Simulation summary

## half-monolayer (2×1) phase of O in triply coordinated sites on Mo(110), S atom (in CH3O3S; bonded to 3 O and C) of reacted MeSO3H (split into CH3O3S (on Mo) and H (on O)), adsorption density 0.89 nm⁻²
RPBE ΔSCF on r2SCAN+rVV10 geometries results
remark: not checked against measurements; other products may be lower
core-level S 2p3/2 binding-energy shift (relative to S bonded to 3 O and C in gaseous MeSO3H, after adding the adsorbate-free surface's work function): -1.23 eV

## clean (-111)-oriented monoclinic HfO2 surface, S atom (in SH; bonded to H, and to Hf of the surface) of reacted H2S (split into SH (on Hf) and H (on O)), adsorption density 0.76 nm⁻²
HSE06 ΔSCF on r2SCAN+rVV10 geometries results
remark: not checked against measurements; other products may be lower
ΔBE(S 2p3/2) vs. gas-phase H2S (reference S bonded to 2 H): -3.42 eV

## dehydrated amorphous SiO2 surface exposing strained silicon atoms and bearing 1.4 free OH groups per square nanometer, S atom (bonded to H and C, and to Si of the surface) of intact adsorbed MeSH, adsorption density 0.69 nm⁻²
PBEsol ΔSCF on r2SCAN+rVV10 geometries results
remark: not checked against measurements; one small patch, and a learned potential made the glass; the surface is metastable, as it has a lower form
core-level S 2p3/2 binding-energy shift (relative to S bonded to H and C in gaseous MeSH): 1.62 eV